Simulation summary

We ran DFT-r2SCAN on Pb3Sn3Te5Se in C2/m (remark: doubtful: it includes the strain energy of another functional's geometry) and found that its formation energy is -0.4 eV atom⁻¹.
We ran DFT-PBEsol on ordered Hg0.5Zn0.5Se in Pna2_1, #33 and found that its Hill-averaged shear modulus G_H is 19.68 GPa, its VRH-averaged elastic modulus E is 52.98 GPa, its Hill-averaged Poisson ratio is 0.346, its speed of sound (longitudinal, polycrystalline) is 3.468 km/s, its shear sound speed (polycrystalline) is 1.683 km/s and its θ_D from the mean sound velocity is 191.8 K.
We ran HSE06+D3(BJ) on neutral Va_Se (site 1 of 9) in Ta2Sn3SSe9 in P1, #1 (30-atom cell) and found that its theoretical widest gap in the density of states around E_F is 0.266 eV and its theoretical gap between the highest occupied and lowest unoccupied levels is 0.266 eV.
When Sb_Nb (site 4 of 4) in ZrTaNb4N6 in P3m1, #156 (1 in 16) is calculated with WC, the electronic density of states near the Fermi level (within about 0.4 eV) is 0.291 states/eV per atom.
We ran DFT-HSE06 on the (11-20) face of FePt2Au in R-3m, #166 (6.9 Å film) and found that its net magnetic moment μ is 1.0 μB/atom.
We ran BEEF-vdW on SrMg9Ag2 in P6/mmm and found that its electronic density of states near the Fermi level (within about 0.4 eV) is 0.418 states/eV per atom.
We ran HISS on W_Ir (site 1 of 2) in TaIr in Pmma, #51 (16.7% W) and found that its electronic density of states near the Fermi level (within about 0.4 eV) is 0.490 states/eV per atom.
We ran DFT-HSE06 on the (100) face of LaCoO3 in Pnma, #62 (5.3 Å film) and found that its theoretical electronic band gap is 2.7 eV. As measured, bulk LaCoO3 (perovskite, R-3c) has a band gap of 0.5 eV (low-spin state, t2g to eg gap).
When the (010) surface of Sr3Pd2As3 in Cmcm (11.2 Å film) is calculated with DFT-HSE06 (remark: doubtful: it includes the strain energy of another functional's geometry), the surface energy is 0.7 J/m2.
We ran PET-OMat-S+D3(BJ) (machine-learned potential) on AgCrO3F in C2/m, #12 and found that its V/N is 15 Å³/atom.
We ran DFT-HSE06 on B_O (6-fold site) in BaNb4O6 in P4/mmm, #123 (1 in 24) and found that its ΔE_sub is 6.9 eV.
We ran DFT-HSE06 on InGaZnO4 in R3m and found that its theoretical widest gap in the density of states around E_F is 2.970 eV and its theoretical gap between the highest occupied and lowest unoccupied levels is 2.970 eV. When InGaZnO4 (phase not stated) is measured, the band gap is 3.4 eV.
We ran B1WC on W_Ge (site 1 of 2) in GeSe2 in Fdd2, #43 (1 in 12) and found that its theoretical gap between the highest occupied and lowest unoccupied levels is 1.234 eV.
When a 2D form of Sb2S3 in P-1, #2 (1 layer) is calculated with r2SCAN+D3(BJ), the valence band maximum below the vacuum level is 5.7 eV.
When neutral Va_N (next to 3 Ga and 1 In) in InGa3ScAlN6 in R3, #146 (24-atom cell, from the pure elements) is calculated with DFT-PBEsol, the formation energy E_f is 2.9 eV.
When the (100) face of RuN2 in Pnnm, #58 (4.1 Å film) is calculated with MACE-MPA-0 (machine-learned potential), the surface energy is 1.1 J/m2.
We ran r2SCAN+D3(BJ)+SOC on the (001) face of Ta5Ru6Cu in Immm, #71 (13.1 Å film) (remark: doubtful: it includes the strain energy of another functional's geometry) and found that its surface energy is 3.1 J/m2.
When the (001) face of Ni2Cu in I4_1/amd, #141 (20.9 Å film) is calculated with DFT-PBEsol, the net magnetic moment μ is 0.3 μB/atom.
We ran SG4 on Sr6SSe3Te2 in C2/m and found that its V/N is 31 Å³/atom.
We ran DFT-r2SCAN on the (010) face of Co4Pt3Ni in Immm, #71 (5.6 Å film) and found that its electronic density of states near the Fermi level (within about 0.2 eV) is 0.855 states/eV per atom, its spin polarisation near the Fermi level is -61.13 % and its maximum local spin moment is 2.180 μ_B.
We ran rVV10 on Pt4S3Se4Te in P1, #1 and found that its electronic density of states near the Fermi level (within about 0.4 eV) is 0.262 states/eV per atom.
We ran LDA+U on a vanadium-for-Os substitution in Rb2OsF2Br4 in C2/m, #12 (1 in 4) (remark: doubtful) and found that its theoretical widest gap in the density of states around E_F is 0.627 eV.
When Cr_Ga in alpha-Ga2O3 (1 in 16) is calculated with DFT-HSE06, the theoretical widest gap in the density of states around E_F is 4.115 eV, the theoretical gap between the highest occupied and lowest unoccupied levels is 4.115 eV, the net spin magnetic moment per cell is 3 μ_B and the maximum local spin moment is 2.604 μ_B. Experiment gives undoped Ga2O3 (α, corundum, R-3c) a band gap of 5.1 eV.
We ran DFT-HSE06 on the (10-10) face of HfZr2Ru3 in P-3m1, #164 (11.8 Å film) and found that its theoretical electronic band gap is 0.0 eV.
We ran optB88-vdW on a (100) slab of SrInAlTe4 (about 12 Å thick (on the ordered crystal's own axes), with Se for the outermost Te) and found that its theoretical electronic band gap is 1.2 eV.
When the (10-11) face of TiMo4 in R-3m, #166 (11.0 Å film) is calculated with MGGAC, the electronic density of states near the Fermi level (within about 0.2 eV) is 0.755 states/eV per atom.
We ran DFT-PBEsol on the (101) face of Au5Cu4Ge in P4/mmm, #123 (12.2 Å film) and found that its electronic density of states near the Fermi level (within about 0.2 eV) is 0.284 states/eV per atom.
We ran DFT-HSE06 on the (11-20) face of Sc3Zn2Ga in P-3m1, #164 (9.3 Å film) and found that its E_vac − E_F is 3.9 eV.
We ran DFT-r2SCAN on the (100) face of YAuCuSi2 in I-4m2, #119 (12.1 Å film) and found that its E_vac − E_F is 4.2 eV.
When the (11-20) face of IrCo7 in R-3m, #166 (3.8 Å film) is calculated with DFT-PBEsol, the mean nearest-neighbor separation is 2.311 angstrom, the film thickness t from the outermost nuclear positions is 2.504 angstrom and the minimum distance between any two atoms is 2.214 angstrom.
We ran PET-OMat-S+D3(BJ) (machine-learned potential) on neutral Va_S (site 2 of 2) in SrAl2S4 in Cccm, #66 (28-atom cell, from the pure elements) and found that its formation energy E_f is 3.8 eV.
We ran DFT (LDA) on Ta_Nb in NbMoB2 in Amm2, #38 (1 in 7) and found that its electronic density of states near the Fermi level (within about 0.4 eV) is 0.380 states/eV per atom.